{"formula": "KLiInF5", "sg": "C2/c", "xc": "r2SCAN shifted to the HSE06 gap", "refractive index at 589 nm (at 11° from c)": 1.39, "refractive index at 589 nm (at 34° from a)": 1.40, "refractive index at 589 nm (along b)": 1.41}
{"formula": "ScCoSb", "sg": "F-43m", "xc": "r2SCAN", "bulk modulus [GPa]": 94}
{"formula": "Heusler Pd2HfAl", "xc": "r2SCAN", "mean Bader basin volume (Pd) [Å³]": 21.1, "mean Bader basin volume (Hf) [Å³]": 12.8, "mean Bader basin volume (Al) [Å³]": 10.0}
{"formula": "YPdAuSi2", "sg": "I-4m2", "xc": "r2SCAN", "bulk modulus [GPa]": 137}
{"formula": "WNi12Zn3", "sg": "P4/mmm", "xc": "r2SCAN", "field gradient Vzz (W) [×10²¹ V/m²]": 2.08, "field gradient's asymmetry (W)": 0.00}
{"formula": "filled skutterudite SrFe4As12", "xc": "r2SCAN", "field gradient Vzz (Sr) [×10²¹ V/m²]": 0.48, "field gradient's asymmetry (Sr)": 0.98, "quadrupole coupling size (Sr) [MHz]": 3.52, "highest NQR line (Sr) [MHz]": 0.537, "field gradient Vzz (Fe) [×10²¹ V/m²]": -7.29, "field gradient's asymmetry (Fe)": 0.75}
{"formula": "CrP5O15", "sg": "Pc", "xc": "r2SCAN+U+rVV10 shifted to the HSE06 gap", "theoretical onset above band gap [eV]": 0.06, "onset of direct absorption at 10 per μm [eV]": 1.70, "direct absorption at 589 nm [per μm]": 2.5, "efficiency of an ideal solar cell 0.5 μm thick by direct absorption [%]": 22.0}
{"formula": "V2Co5GaB2", "sg": "P4/mbm", "xc": "r2SCAN", "volume [Å³/atom]": 10.1}
{"formula": "HfIr6Zn5", "sg": "Cmmm", "case": "193Ir Mössbauer spectrum", "xc": "r2SCAN", "mean isomer shift against Ir metal [mm/s]": -0.79}
{"formula": "Ti3InO", "sg": "Pm-3m", "xc": "r2SCAN", "states at the Fermi level per eV per atom of its element (Ti 3d)": 0.93, "states at the Fermi level per eV per atom of its element (In 5s)": 0.015, "states at the Fermi level per eV per atom of its element (In 5p)": 0.14, "states at the Fermi level per eV per atom of its element (O 2p)": 0.056}
{"formula": "TlHgBr2F", "sg": "P2_1/m", "xc": "r2SCAN + SOC", "valence spin splitting [meV]": 0.00, "valence spin splitting coefficient α [eV Å]": 0.00, "conduction spin splitting [meV]": 0.00, "conduction spin splitting coefficient α [eV Å]": 0.00}
{"formula": "Rb2HgTeO4", "sg": "I-4", "xc": "r2SCAN+rVV10", "mean Bader basin volume (Rb) [Å³]": 29.0, "mean Bader basin volume (Hg) [Å³]": 42.0, "mean Bader basin volume (Te) [Å³]": 13.7, "mean Bader basin volume (O) [Å³]": 20.6}